DFT results

Formula; System; Functional; RPA-corrected E_f(V_Ta) [eV]
alpha-pentatantalum trisilicide; neutral vacancy on the Ta sublattice; r2SCAN with the RPA's correction; 2.46